First-principles data

compound	case	method	formation energy [eV]
gamma-TaON	neutral N vacancy, N-rich limit	DFT (r2SCAN)	3.7